Calculated properties

[PBE0-D3(BJ)//ωB97X-D3(BJ)] WF₂ + S⁻ channel of DEA to gaseous WSF₂ (remark: not checked against measurements; a ground state's spin is unsure): 0 K thermochemical threshold energy = 3.35 eV
[B2GP-PLYP-D3(BJ)//ωB97X-D3(BJ)] dissociative electron attachment to gas-phase SiF(OSiH₃) producing SiF⁻ and SiH₃O (remark: not checked against measurements): 0 K thermochemical threshold energy = 4.95 eV
[ωB97M-V//ωB97X-D3(BJ)] gas-phase dissociative ionization e⁻ + SiCl3(NMe2) → SiCl2(NMe2) + Cl⁺ + 2 e⁻ (remark: not checked against measurements): 0 K thermochemical threshold energy = 17.79 eV
[r2SCAN-D4//ωB97X-D3(BJ)] dissociative electron ionisation of an isolated RhFCl molecule giving neutral RhF, Cl⁺ and 2 outgoing electrons (remark: not checked against measurements; an electronic state is unsure): 0 K thermochemical threshold energy = 16.79 eV
[ωB97M-V//ωB97X-D3(BJ)] gas-phase dissociative electron attachment e⁻ + AsH(iPr) → AsH + iPr⁻ (remark: not checked against measurements): 0 K thermochemical threshold energy = 2.58 eV
[r2SCAN-D4//ωB97X-D3(BJ)] dissociative attachment of a free electron to an isolated GeI molecule producing Ge and I⁻ (remark: not checked against measurements; an atom's spin-orbit lowering may be too small): 0 K thermochemical threshold energy = 0.02 eV
[CCSD(T)//ωB97X-D3(BJ)] gas-phase dissociative electron attachment e⁻ + SiH2(NHtBu) → SiH(NHtBu) + H⁻ (remark: not checked against measurements): 0 K thermochemical threshold energy = 1.38 eV
[r2SCAN-D4//ωB97X-D3(BJ)] gas-phase dissociative electron attachment e⁻ + SiEt(NMe2) → Si(NMe2)⁻ + C2H5 (remark: not checked against measurements; a ground state's spin is unsure): 0 K thermochemical threshold energy = 2.29 eV
[r2SCAN-D4//ωB97X-D3(BJ)] gas-phase ion-pair formation e⁻ + PPhCl2 → PCl2⁻ + Ph⁺ + e⁻ (remark: not checked against measurements): 0 K thermochemical threshold energy = 9.93 eV
[PBE0-D3(BJ)//ωB97X-D3(BJ)] gas-phase dissociative ionization e⁻ + GaMe2(vinyl) → GaMe(vinyl) + CH3⁺ + 2 e⁻ (remark: not checked against measurements): 0 K thermochemical threshold energy = 13.15 eV
[CCSD(T)//ωB97X-D3(BJ)] reaction SbHBr₂(g) + e⁻ → SbHBr⁻(g) + Br(g) (remark: not checked against measurements): 0 K thermochemical threshold energy = 0.96 eV
[PBE0-D3(BJ)//ωB97X-D3(BJ)] the gas-phase dissociative electron attachment e⁻ + WOCl4(PMe3) → WOCl4⁻ + PMe3 (remark: not checked against measurements): 0 K thermochemical threshold energy = -2.42 eV
[B2GP-PLYP-D3(BJ)//ωB97X-D3(BJ)] the gas-phase dissociative electron attachment e⁻ + FeCp(NH2) → Fe(NH2)⁻ + Cp (remark: not checked against measurements): 0 K thermochemical threshold energy = 2.77 eV
[CCSD(T)//ωB97X-D3(BJ)] gas-phase ion-pair formation e⁻ + GaMe(SMe) → Ga(SMe)⁺ + CH3⁻ + e⁻ (remark: not checked against measurements): 0 K thermochemical threshold energy = 9.44 eV
[ωB97M-V//ωB97X-D3(BJ)] gas-phase ion-pair formation e⁻ + AsH2Ph → AsHPh⁺ + H⁻ + e⁻ (remark: not checked against measurements): 0 K thermochemical threshold energy = 9.78 eV
[r2SCAN-D4//ωB97X-D3(BJ)] gas-phase dissociative electron attachment e⁻ + SeEt2 → SeEt + C2H5⁻ (remark: not checked against measurements): 0 K thermochemical threshold energy = 2.82 eV
[B2GP-PLYP-D3(BJ)//ωB97X-D3(BJ)] gas-phase ion-pair formation e⁻ + Ga(acac)2 → Ga(acac)⁺ + acac⁻ + e⁻, acac: acetylacetonato (remark: not checked against measurements): 0 K thermochemical threshold energy = 7.11 eV
[B2GP-PLYP-D3(BJ)//ωB97X-D3(BJ)] dissociative electron attachment to gas-phase Pt(OH) giving OH⁻ and Pt (remark: not checked against measurements; a ground state's spin is unsure): 0 K thermochemical threshold energy = 1.25 eV
[r2SCAN-D4//ωB97X-D3(BJ)] gas-phase dissociative ionization e⁻ + BCl(NMe3) → BCl⁺ + NMe3 + 2 e⁻ (remark: not checked against measurements): 0 K thermochemical threshold energy = 10.18 eV
[CCSD(T)//ωB97X-D3(BJ)] gas-phase dissociative ionization e⁻ + GeEtCl → GeCl⁺ + C2H5 + 2 e⁻ (remark: not checked against measurements): 0 K thermochemical threshold energy = 9.95 eV
[B2GP-PLYP-D3(BJ)//ωB97X-D3(BJ)] reaction B(CF₃)₂(g) + e⁻ → B(CF₃)(g) + CF₃⁻(g) (remark: not checked against measurements): 0 K thermochemical threshold energy = 1.65 eV
[B2GP-PLYP-D3(BJ)//ωB97X-D3(BJ)] gas-phase dissociative electron attachment e⁻ + Zr(NMe2)(OH)3 → Zr(NMe2)(OH)2⁻ + OH (remark: not checked against measurements): 0 K thermochemical threshold energy = 5.08 eV
[ωB97M-V//ωB97X-D3(BJ)] dissociative electron ionisation of an isolated FeF₂(CO)₃ molecule giving neutral FeF(CO)₃, F⁺ and 2 outgoing electrons (remark: not checked against measurements; far from the other functionals; a ground state's spin is unsure): 0 K thermochemical threshold energy = 21.66 eV
[ωB97M-V//ωB97X-D3(BJ)] gas-phase DI channel e⁻ + SiHFBrI → 2e⁻ + SiHFBr⁺ + I (remark: not checked against measurements): 0 K thermochemical threshold energy = 11.01 eV
[ωB97M-V//ωB97X-D3(BJ)] gas-phase dissociative ionization e⁻ + BCl2(OPh) → BCl2⁺ + OPh + 2 e⁻ (remark: not checked against measurements): 0 K thermochemical threshold energy = 12.20 eV
[ωB97M-V//ωB97X-D3(BJ)] gas-phase dissociative ionization e⁻ + MgH(OEt) → MgH + OEt⁺ (rearranged) + 2 e⁻ (remark: not checked against measurements): 0 K thermochemical threshold energy = 10.42 eV
[r2SCAN-D4//ωB97X-D3(BJ)] gas-phase ion-pair formation e⁻ + Ni(CO)2(py) → Ni(CO)(py)⁻ + CO⁺ + e⁻, py: pyridine (remark: not checked against measurements; the double hybrid and the other functionals disagree): 0 K thermochemical threshold energy = 14.60 eV
[CCSD(T)//ωB97X-D3(BJ)] gas-phase ion-pair formation e⁻ + CH2(SiMe3)2 → CH2SiMe3⁻ + SiMe3⁺ + e⁻, parent molecule: bis(trimethylsilyl)methane (remark: not checked against measurements): 0 K thermochemical threshold energy = 9.30 eV
[CCSD(T)//ωB97X-D3(BJ)] gas-phase DEA pathway from ClNO₂ to O plus a ClNO⁻ ion consisting of weakly bound subunits (remark: not checked against measurements): 0 K thermochemical threshold energy = 0.74 eV
[CCSD(T)//ωB97X-D3(BJ)] gas-phase dissociative electron attachment e⁻ + HfMe3 → HfMe2 + CH3⁻ (remark: not checked against measurements; the spin-orbit correction may lower a closed shell slightly too much): 0 K thermochemical threshold energy = 2.87 eV
[r2SCAN-D4//ωB97X-D3(BJ)] the gas-phase ion-pair formation e⁻ + HNiPr2 → CH3CHNHCH(CH3)2⁺ + CH3⁻ + e⁻, parent molecule: diisopropylamine (remark: not checked against measurements): 0 K thermochemical threshold energy = 8.39 eV
[ωB97M-V//ωB97X-D3(BJ)] the gas-phase dissociative ionization e⁻ + ZrI → Zr⁺ + I + 2 e⁻ (remark: not checked against measurements; includes a large, rough spin-orbit shift; a ground state's spin is unsure; an atom's spin-orbit lowering may be too small): 0 K thermochemical threshold energy = 9.67 eV